## Mn (manganese metal) [P6_3/mmc, No. 194]
MS2 results
DOS within ~0.2 eV of E_F: 1.183 states/eV per atom

## Co2PdSe4 [P-1], C2/m order
r²SCAN+rVV10 results
DOS within ~0.4 eV of E_F: 0.491 states/eV per atom

## In5Ga2AlN8 [P3m1], +2.25% shear strain between [1-100] and [11-20]
HSE results
nearest-neighbor distance averaged over all atoms: 2.017 Å
shortest Ga–neighbor distance in the first coordination shell: 1.925 Å
longest Ga–X distance (X = first-shell neighbor): 2.055 Å

## SrCa3Po4 [Pm-3m], +1% biaxial strain in the (110) plane
HSEsol results
calculated band gap E_g: 2.07 eV

## NpI3 [P63/m]
WC results
remark: not the ground state
maximum spin magnetic moment on a single atom: 3.858 Bohr magnetons

## HfPd4Al3 [R-3m, No. 166], -2% (0001) biaxial strain
PET-OMAD-S (machine-learned potential) results
elastic strain energy: 6.949 meV/atom
average of the two in-plane principal stresses (tension taken as positive): -3.673 GPa

## Hg3Zn4Te7 [Cm, No. 8]
SevenNet-l3i5 (machine-learned potential) results
lowest optical phonon frequency at Γ (imaginary shown as negative): 21.54 cm-1

## SiO2 (silicon dioxide) [P6_322, No. 182]
r²SCAN results
E_onset (α = 10 μm⁻¹): 8.504 eV
reflectivity R(λ = 589 nm): 3.329 %
index of refraction n for 589 nm light: 1.446
extinction coefficient at 589 nm: 0.000
index of refraction n for 193 nm light: 1.557
extinction coefficient at 193 nm: 0.000
observed: SiO2 (quartz): refractive index = 1.544 (at 589 nm, single tabulated index)

## BaAu4Bi4 [I4/m, No. 87]
r²SCAN results
elastic stiffness c11: 37.96 GPa
elastic stiffness c12: 21.96 GPa
elastic stiffness c13: 34.09 GPa
elastic stiffness c33: 87.27 GPa
elastic stiffness c44: 7.17 GPa

## Cr2Cu2SbS6 [C2/m, No. 12], 120° spin spiral
r²SCAN results
DOS within ~0.4 eV of E_F: 0.194 states/eV per atom
maximum spin magnetic moment on a single atom: 2.642 Bohr magnetons
ΔE relative to the FM-initialised state: 129.3 meV per Cr atom

## CaAsS3 [R-3, No. 148]
PET-OMAD-S (machine-learned potential) results
remark: doubtful: it includes the strain energy of another functional's geometry
ΔH_f: -0.83 eV/atom

## KNCO [R3m, No. 160]
DFT-LDA results
calculated minimum vertical band gap: 4.400 eV

## BaFeRhO6 [P312, No. 149], at 4.5 GPa
BLYP results
remark: doubtful
magnetization M: 0.12 μB/atom

## Y2CoNi4Si3 [P-4m2], at 6 GPa
TASK results
DOS within ~0.2 eV of E_F: 0.552 states/eV per atom
electron spin polarization in an energy window around E_F: -20.92 %
maximum spin magnetic moment on a single atom: 1.969 Bohr magnetons

## C6H14Fe2N4O4S2 [P-1]
r²SCAN+rVV10 results
remark: doubtful
orientationally averaged effective hole mass (harmonic average): 4.045 m_e

## PbGe3Te4 [Pm]
HSE results
calculated band gap E_g: 0.80 eV